* trigonal Ag2 Ca1 F9 Rb3 (space group P$\bar{3}$m1): r2SCAN formation enthalpy -2.59 eV per atom
* hexagonal Ge3 La1 Pt6 Si1 (space group P$\bar{6}$m2): r2SCAN volume-normalised absorption cross-section of a small spherical particle in water over 400–700 nm 14 μm²/μm³, volume-normalised absorption cross-section of a small spherical particle in water over 700–1350 nm 5.8 μm²/μm³
* hexagonal Au1 Cs2 P2 Rb3 (space group P6$_{3}$/mmc): r2SCAN+rVV10 effective mass of holes in the a–b plane 1.9 m_e, hole mass parallel to the c-axis 0.76 m_e
* BaSrPdAl (space group R3m): r2SCAN+rVV10 bare plasma frequency ω$_{pl}$ 3.01 eV, rms Fermi velocity ⟨v_F²⟩^(1/2) 4.47 ×10⁵ m/s, ρ$_{0λ}$ product 27.2 ×10⁻¹⁶ Ω m², smallest intraband plasma frequency 2.13 eV, maximum plasma energy ħω_p 3.37 eV, resistivity–mean free path product along the best axis 22.5 ×10⁻¹⁶ Ω m²